Computed values

When Ni3Cu2Ga in Cmmm is calculated with PBEsol, the lowest optical phonon at the zone centre (negative if imaginary) is 135.5 cm⁻¹. When zirconium orthogermanate in I4₁/amd, no. 141 is calculated with rigid-ion Morse (force field), the lowest optical phonon at the zone centre (negative if imaginary) is 121.6 cm⁻¹. We ran PBEsol on V₄Al₃ in I4/mmm, no. 139 and found that its lowest optical phonon at the zone centre (negative if imaginary) is 145.9 cm⁻¹. We ran PBEsol on HfTi2N2 in Immm and found that its lowest optical phonon at the zone centre (negative if imaginary) is 158.7 cm⁻¹. When Ca3Ag3As2Sb in P-62m is calculated with PBEsol, the lowest optical phonon at the zone centre (negative if imaginary) is 64.32 cm⁻¹. When CaCuAl in I4/mmm, no. 139 is calculated with MACE-MPA-0 (machine-learned potential), the lowest optical phonon at the zone centre (negative if imaginary) is 69.99 cm⁻¹. We ran PBEsol on W₂Co₃Ni₃ in R32, no. 155 and found that its lowest optical phonon at the zone centre (negative if imaginary) is 83.08 cm⁻¹. We ran SevenNet-l3i5 (machine-learned potential) on Rb2CaZn2Se4 in C2/m and found that its lowest optical phonon at the zone centre (negative if imaginary) is 47.67 cm⁻¹. When Ni₃ZnAl₂ in P4/mmm, no. 123 is calculated with PBEsol, the lowest optical phonon at the zone centre (negative if imaginary) is 141.1 cm⁻¹. When In₈Sn₃ in C2/m, no. 12 is calculated with PBEsol, the lowest optical phonon at the zone centre (negative if imaginary) is 25.04 cm⁻¹. When Y2Fe3Al in P63/mmc is calculated with MACE-MPA-0 (machine-learned potential), the lowest optical phonon at the zone centre (negative if imaginary) is 77.14 cm⁻¹. We ran PBEsol on MgHg₃SeTe₃ in R3m, no. 160 and found that its lowest optical phonon at the zone centre (negative if imaginary) is 16.50 cm⁻¹.